DFT results

SnSr2O2Se2 [C2/m] was studied in r²SCAN, where its static permittivity equals 17. Mo2CaBaO8 [I-4] was studied in GGA-PBEsol, where its static permittivity equals 12. Within GGA-PBEsol, ZnCdMgTe3 [R3m] (remark: doubtful) is found to have a static permittivity of 10. Within GGA-PBEsol, HfSnO3 [R3m] is found to have a static permittivity of 25. Zn7CdSe2Te6 [Pmm2] (under biaxial strain of +1.6% in the (010) plane, other dimensions fixed) was studied in GGA-PBEsol (remark: doubtful), where its static permittivity equals 12. Ba2TlInBr5Cl [P1] was studied in r²SCAN, where its static permittivity equals 11. Within r2SCAN+D3(BJ)-ATM, GaBiO3 [Cm] (pressurized to 6 GPa) is found to have a static permittivity of 77. Within r²SCAN, Tl2YLaTe3S [Pm] is found to have a static permittivity of 20. Within PBEsol+D3(BJ)-ATM, Ca3PBr3 [Pm-3m] is found to have a static permittivity of 11. Within r²SCAN, Zn2SeTe [I-42d] is found to have a static permittivity of 10. NaBrF2 [P63/mmc] was studied in r²SCAN, where its static permittivity equals 6. wolframite-type ScNbO4 [P2/c] (-2% uniaxial strain along [001]) was studied in GGA-PBEsol, where its static permittivity equals 25. AuZnKSe2 [Cmme] was studied in GGA-PBEsol (remark: doubtful), where its static permittivity equals 16. TiAg3NaSe4 [P-43m] was studied in GGA-PBEsol, where its static permittivity equals 8. InScY2N4 [Cmmm] (biaxial ε∥ = -2.4%, (001) plane) was studied in GGA-PBEsol (remark: doubtful), where its static permittivity equals 84. Na3PS4 [Pmn21] was studied in r²SCAN, where its static permittivity equals 5.